- Ga2Se3 monolayer (α-In2Se3 prototype), at +2% biaxial strain, uniform polarization reversal at fixed lattice: DFT-LDA (remark: not checked against measurements) switching barrier 69.24 meV per 5-atom cell
- single-layer In2Se3 (α-In2Se3 prototype), at -4% biaxial strain, uniform polarization reversal at fixed lattice: r2SCAN+rVV10 (remark: not checked against measurements) switching barrier 10.65 meV per 5-atom cell
- Ga2S3 monolayer (α-In2Se3 prototype), at +1% biaxial strain, uniform polarization reversal at fixed lattice: r2SCAN+rVV10 (remark: not checked against measurements) switching barrier 72.99 meV per 5-atom cell
- In2S3 monolayer (α-In2Se3 prototype), at -4% biaxial strain, uniform polarization reversal at fixed lattice: r2SCAN meta-GGA (remark: not checked against measurements) switching barrier 11.23 meV per 5-atom cell